DFT results

1. GaAl3BAs5 [No. 160], R3m-ordered, unlike-pair fraction 7%: HSE06 ΔE relative to the R3m ordered structure (14% unlike pairs) 4.219 meV per atom